Calculated properties

Within DFT (r2SCAN), a ruthenium interstitial (Ru_i) in Si2CN4 (Aea2) (remark: this charge state isn't settled) is found to have a Bader charge of the Ru atom (defect charge +2) of 0.99 e.